Simulation summary

With LDA, we obtain for Pt substituting for Cu in TiWNiCu in P4mm (1 in 8) (remark: doubtful) a net spin magnetic moment per cell of 0.000 Bohr magnetons.
Calculations on the neutral Va_I defect (site 1 of 4) in monoclinic Fe1 I4 Rb2 in P21 (28 atoms/cell) with r²SCAN+rVV10 yield a net spin magnetic moment per cell of 15 Bohr magnetons and a highest spin moment of any atom of 3.440 Bohr magnetons.
Calculations on the neutral Va_Ga defect in monoclinic Ga1 I2 in C2/m (24 atoms/cell) with HISS (remark: doubtful) yield a net spin magnetic moment per cell of 1 Bohr magnetons.
With r²SCAN, we obtain for Cl substituting for Se in RbFeSe2 in C2/c (1 in 16) a net spin magnetic moment per cell of 1 Bohr magnetons and a highest spin moment of any atom of 3.522 Bohr magnetons.
Calculations on the neutral Va_O defect in rhombohedral Ba4 Ni1 O6 in R-3c (44 atoms/cell) with r²SCAN0 yield a net spin magnetic moment per cell of 2 Bohr magnetons and a highest spin moment of any atom of 1.081 Bohr magnetons.
Calculations on a vanadium-for-zirconium substitution in a sheet of S2 Zr1 (25% V doping) with WC yield a net spin magnetic moment per cell of 1 Bohr magnetons and a highest spin moment of any atom of 0.990 Bohr magnetons.
With r²SCAN, we obtain for the N_O defect (site 2 of 4) in rhombohedral O4 Sc2 Zn1 in R3m (substituted fraction x = 1/16) a net spin magnetic moment per cell of 1 Bohr magnetons and a highest spin moment of any atom of 0.620 Bohr magnetons.
Calculations on the Cl_As defect in chalcopyrite MgSiAs2 (3.12% Cl doping) with vdW-DF-C09 (remark: doubtful: the cell's symmetry or starting geometry may have kept it from a lower structure) yield a net spin magnetic moment per cell of 2 Bohr magnetons and a highest spin moment of any atom of 0.435 Bohr magnetons.
With HSE06, we obtain for the neutral Ar_i defect in monoclinic Ac1 Mn1 O1 Te2 in C2/m (30 atoms/cell) (remark: not the ground state) a net spin magnetic moment per cell of 25.84 Bohr magnetons and a highest spin moment of any atom of 4.444 Bohr magnetons.
With r²SCAN, we obtain for Re substituting for Nb in ilmenite-type LiNbO3 in R-3 (1 in 8) a net spin magnetic moment per cell of 2 Bohr magnetons.
Calculations on the Ge_Pb defect (site 2 of 2) in rhombohedral Ac1 Fe1 O6 Pb2 in R3 (substituted fraction x = 1/6) with optB88-vdW yield a net spin magnetic moment per cell of 3 Bohr magnetons and a highest spin moment of any atom of 1.047 Bohr magnetons.
With r²SCAN, we obtain for the Pd_Cu defect in tetragonal Ba3 Cu2 O5 S2 Sc2 in I4/mmm (substituted fraction x = 1/4) (remark: doubtful: the moment doesn't fit the electron count, so bands are partly filled on this k-mesh) a net spin magnetic moment per cell of 0.750 Bohr magnetons and a highest spin moment of any atom of 0.223 Bohr magnetons.